| formula | space group | method | remark | bulk modulus B_0 [GPa] |
|---|---|---|---|---|
| rhombohedral K4NaAt5 | R-3m | PET-MAD-S 1.6 (machine-learned potential) | - | 11 |
| tetragonal ScZrTi2P2 | I4mm | DFT-PBEsol | - | 143 |
| Ag6Cu | R-3 | EAM (force field) | - | 113 |
| tetragonal Hf3Zr2CN4 | I4mm | DFT-PBEsol | - | 271 |
| SrCaSe4 | P4/nbm | SevenNet-l3i5 (machine-learned potential) | - | 39 |
| orthorhombic Ta3V2Mo3 | Immm | DFT-PBEsol | - | 231 |
| trigonal Ca2Ni3CuSi2 | P3m1 | PET-OMat-S (machine-learned potential) | - | 76 |
| orthorhombic HfZrTi6N8 | Fmmm | PET-OMat-S (machine-learned potential) | - | 254 |
| orthorhombic TiNb3Ga2 | Cmmm | PET-OMAD-S (machine-learned potential) | - | 142 |
| tetragonal Al2TeSe4 | I4/m | DFT (LDA) | - | 29 |
| AuAg2In | I4/mmm | DFT-PBEsol | - | 115 |
| monoclinic Ag2In2STe2Se | C2 | PET-OMat-S (machine-learned potential) | - | 39 |
| hexagonal TiCuAl | P-6m2 | PET-OMat-S (machine-learned potential) | - | 112 |
| cubic Hf2AgS4 | Fd-3m | DFT-PBEsol | - | 92 |
| Mn3Fe5 | R-3m | MEAM (force field) | not the ground state | 157 |
| hexagonal V2ZnN | P63/mmc | PET-MAD-S 1.6 (machine-learned potential) | - | 148 |